DFT results

crystal	symmetry	method	highest long-lived on-site d-electron moment in the paramagnetic (PM) phase [Bohr magnetons]	largest instantaneous d-electron local moment [Bohr magnetons]	quasiparticle mass enhancement factor m*/m_b
Ru2HfSi	P4/mmm	PBEsol+DMFT	0.044	1.437	1.102